Calculated properties

According to r²SCAN+D3(BJ), HgHO in C2/m (remark: doubtful) has a direction-averaged hole mass m_h (harmonic mean) of 2.491 mₑ.
According to PET-MAD-S 1.6 (machine-learned potential), rutile tantalum dioxide (+2.25% uniaxial strain parallel to [100]) has a strain energy per atom of 2.867 meV/atom and a σ_uniaxial (tensile > 0) of 3.463 GPa.
According to HISS, Hf4Mn in I4/m has an electronic density of states near the Fermi level (within about 0.2 eV) of 0.689 states/eV per atom.
According to DFT-r2SCAN, Ga7N2P5 in I-4m2 (+1.5% uniaxial strain along [001]) has a lattice parameter a of 3.666 Å, a c of 36.47 Å, a density of 4.548 g cm⁻³, a nearest-neighbor distance averaged over all atoms of 2.220 Å, a shortest N–neighbor distance in the first coordination shell of 2.087 Å and a longest N–X distance (X = first-shell neighbor) of 2.087 Å.
At the DFT-HSE06 level, Sc3CoRh2Pt6 in C2/m (ε_biax = -3.6% in the (001) plane, all other strains zero) shows an electronic density of states near the Fermi level (within about 0.4 eV) of 0.384 states/eV per atom, a near-E_F spin polarization of 3.44 %, a highest spin magnetic moment among all atomic sites of 2.418 μB, a strain energy per atom of 68.56 meV/atom and a mean biaxial stress (tension positive) of -22.24 GPa.
According to M08-HX, Cu2ZnSnS4 in Pmn21 (at 4 GPa) has a strong optical absorption onset E_onset at 10 μm⁻¹ of 4.743 eV, an optical reflectance for 589 nm light of 15.50 %, a RI at 589 nm of 2.299, an Im(ñ) at 589 nm of 0.000, a RI at 193 nm of 2.771 and an Im(ñ) at 193 nm of 0.594. Measurements on Cu2ZnSnS4 (I-4) at ambient pressure find a refractive index of 1.912 (at 193.7 nm, 300 K, spectroscopic ellipsometry).
At the PET-OMat-S (machine-learned potential) level, Cd3ZnSeTe3 in P3m1 shows a K_0 of 38 GPa.
At the DFT-PBEsol level, Sn3Si4Ge7 in R3m (R3m order with 29% unlike pairs) shows an E_form of 0.1 eV/atom.